DFT results

Compound & Space group & Case & Method & Cubic forces at classical thermal displacements percent of harmonic & Four phonon percent of heat carrying phonons scattering & Tunnelling percent of conductivity \\
\hline
TlP5 & Pmc21 & T/K = 300 & r2SCAN & 16 & 20 & 18 \\
BaSr2O3 & Immm & at 300 K & r2SCAN & 17 & 12 & 7 \\
HfRuIrGa & F-43m & T/K = 300 & r2SCAN & 11 & 9 & 1 \\
Ba4OCl6 & P63mc & T/K = 300 & r2SCAN+rVV10 & 21 & 10 & 18 \\
MgAuF5 & P-1 & at 300 K & r2SCAN & 18 & 13 & 8 \\
Ba3P3N7 & P2/c & at 300 K & r2SCAN & 13 & 4 & 3 \\
Cs4CdNi3F12 & R-3m & T/K = 300 & r2SCAN+U & 26 & 10 & 18 \\
LiSiON & Pca21 & at 300 K & r2SCAN & 14 & 5 & 2 \\
Ag3TaTe4 & P-43m & T/K = 300 & r2SCAN+rVV10 & 21 & 28 & 2 \\
Rb3Sc3HfSe8 & R-3m & T/K = 600 & r2SCAN+rVV10 & 27 & 11 & 21 \\
beta-CrPO4 & - & T/K = 600 & r2SCAN+U & 17 & 6 & 3 \\
Mn2Ga2Se5 & P-3m1 & T/K = 300 & r2SCAN+rVV10 & 21 & 10 & 5 \\
SrCaZnSb2 & Cmc21 & at 300 K & r2SCAN+rVV10 & 20 & 12 & 8 \\
BaCuO2 & Cmcm & T/K = 600 & r2SCAN & 27 & 24 & 17 \\
La2Zn2SbAsO2 & P4mm & at 300 K & r2SCAN & 18 & 8 & 3 \\
Ba2HfZrO6 & Fm-3m & T/K = 600 & r2SCAN & 19 & 32 & 22 \\
Yb2Sn2O7 & Fd-3m & T/K = 300 & r2SCAN & 14 & 7 & 11 \\
orthorhombic perovskite CaRuO3 & - & T/K = 300 & r2SCAN & 17 & 8 & 5 \\
Zn3In2Se6 & R3 & T/K = 600 & r2SCAN+rVV10 & 29 & 17 & 7 \\
Ca3Ni3PdO8 & R-3m & at 600 K & r2SCAN+U & 21 & 8 & 14 \\
Zn2GaO2N & Cmc21 & T/K = 600 & r2SCAN & 26 & 15 & 3 \\
L10 NiCu & - & T/K = 600 & r2SCAN & 24 & 22 & 2 \\
BiGa2Se4 & P4/nnc & T/K = 600 & r2SCAN+rVV10 & 25 & 12 & 10 \\
AgCuPO4 & I-4 & T/K = 300 & r2SCAN & 15 & 21 & 10 \\
CdZnSeS & P3m1 & T/K = 300 & r2SCAN & 23 & 22 & 0.00 \\
L10 VPt & - & T/K = 600 & r2SCAN & 19 & 13 & 1 \\
MgZrN2 & R-3m & T/K = 600 & r2SCAN & 17 & 12 & 6 \\
SrGeOSe2 & P212121 & T/K = 300 & r2SCAN & 18 & 8 & 15 \\
trirutile Fe2TeO6 & - & T/K = 600 & r2SCAN+U & 19 & 7 & 8 \\
Sr2Sb2O5 & Pnma & T/K = 600 & r2SCAN & 26 & 11 & 20 \\
ordered CdTe0.75Se0.25 & R3m & T/K = 300 & r2SCAN+rVV10 & 25 & 35 & 4 \\
TiB & Pnma & T/K = 300 & r2SCAN & 12 & 1 & 0.00 \\